Calculated properties

Experimentally, Y2S3 (P21/m) has a formation enthalpy of -1180 kJ/mol (298 K). With vdW-DF3-opt1, we obtain for Y2S3 (C2/c) a formation energy of -2.27 eV per atom.

Calculations on TiZr2 (P6/mmm, hexagonal) with DFT-HSE06 yield a volume of 20.7 Å³ per atom.

With DFT-r2SCAN, we obtain for distrontium germanide (Fm-3m, cubic) a shear modulus (Hill average) of 19.26 GPa, a Young's modulus (Hill average) of 47.61 GPa, an elastic constant C11 of 69.09 GPa, an elastic constant C12 of 10.46 GPa, an elastic constant C44 of 14.45 GPa and a highest zone-centre vibration of the computed cell of 152.8 cm⁻¹.

With DFT-HSE06, we obtain for L21 MnRh2Ge a formation energy of -0.79 eV per atom.